CoGa2Al (space group Cmcm) was studied in r²SCAN, where its mean energy of a set of vacancies equals 0.76 eV. GeSi2O6 (space group C2/c) was studied in GGA-PBEsol, where its formation energy equals -2.44 eV per atom.